DFT results

crystal	space group	case	method	remark	result
trigonal Sc-Pd-Ni compound Sc$_3$Pd$_2$Ni	No. 164	(10$\bar{1}$0) surface, 3.9 Å thick film	DFT-PBEsol	doubtful: this method may have relaxed the cell to another structure than the given one	surface energy 1.53 J/m2
rhombohedral KBiSe$_2$ (potassium bismuth selenide)	No. 160	neutral V$_{Bi}$ center, 28 atoms per supercell, pure elements as reference	SevenNet-l3i5+D3(BJ) (machine-learned potential)	-	defect formation enthalpy ΔH$_f$ 3.07 eV
rhombohedral Pb$_2$CGe	No. 160	(11$\bar{2}$0) surface, 4.0 Å thick film	WC	-	ionisation energy 4.35 eV
Pd-Al compound Pd$_8$Al	-	thin film exposing the (001) face, ~8 Å thick, outermost Al replaced by Si	DFT-HSE06	-	work function Φ 5.02 eV
monoclinic RbAgZnSe$_2$ (rubidium silver zinc selenide)	No. 12	Pb$_{Ag}$ center, 1 of 6 replaced	vdW-DF-cx	doubtful: it includes the strain energy of another functional's geometry	substitutional energy 0.83 eV
TiMoReS6	-	sheet	DFT-r2SCAN	-	density of states within about 0.4 eV of the Fermi energy 0.173 states/eV per atom
SnGe2Si3N8	R-3m	-	DFT-HSE06	-	calculated largest E$_g$ near the Fermi energy 3.357 eV; calculated E$_{gap}$ (HOMO-LUMO) 3.357 eV
Pd2InPb3	Fmm2	-	MACE-MPA-0 (machine-learned potential)	-	aggregate shear-wave velocity V$_S$ 1.265 km s⁻¹; Debye temperature from elastic constants 148.1 K
δ-tungsten mononitride	-	Cr$_{W}$ center, 1 of 18 replaced	DFT-r2SCAN	doubtful: the cell may not be fully relaxed	M$_{tot}$ per cell 3.099 μB; highest spin moment of any atom 2.794 μB
monoclinic PbCuF$_4$ (lead copper fluoride)	No. 12	-	LDA+U	-	net magnetization 0.17 Bohr magnetons per atom
β-nickel pyrophosphate	-	neutral V$_{O}$ center (site 1 of 3), 33 atoms per supercell, pure elements as reference	r²SCAN+rVV10	not the ground state; doubtful: it includes the strain energy of another functional's geometry	defect formation enthalpy ΔH$_f$ 3.82 eV
Sr4RhAg2	-	(110) film, about 13 Å thick (on the ordered crystal's own axes), with Ca for the outermost Sr	DFT-HSE06	-	density of states within about 0.2 eV of the Fermi energy 0.554 states/eV per atom
monoclinic Mg$_2$Cd$_2$HgTe$_5$ (magnesium cadmium mercury telluride)	No. 5	neutral Te$_{Cd}$ center, periodic cell with 30 atoms	Hartree-Fock	-	calculated largest E$_g$ near the Fermi energy 6.906 eV; calculated E$_{gap}$ (HOMO-LUMO) 6.906 eV
Ag3PS4	Pmn21	C substituting for P, 1 in 4	MACE-MPA-0 (machine-learned potential)	-	substitutional energy 2.72 eV
tetragonal La$_2$Au$_4$Ga$_3$Sb (lanthanum gold gallium antimonide)	No. 115	As$_{Sb}$ center, 1 of 4 replaced	DFT-r2SCAN	-	density of states within about 0.4 eV of the Fermi energy 0.467 states/eV per atom
rhombohedral Ti-W-Ru compound Ti$_3$WRu$_4$	No. 166	neutral V$_{Ru}$ center (next to 7 Ti and 1 W), periodic cell with 32 atoms	r²SCAN+SOC	-	density of states within about 0.4 eV of the Fermi energy 0.746 states/eV per atom